Computed values

Formula  Space group  System  Theory  Result
ordered Au2Se2.5S0.5  Pmmn  -  r2SCAN  density 8.83 g/cm³; energy above competing phases 198 meV/atom; cohesive energy 2.84 eV/atom; states at Fermi level 0.53 per eV per atom
scheelite-type LuVO4  I41/a  (001) surface  r2SCAN  ionization potential 7.74 eV